Formula  Symmetry  Method  Mean distance between the niobium site and the 8 closest atoms [Å]
NbW3  P2/m  PBE  2.782
HfZrNb2O8  P2/m, no. 10  PBE  2.173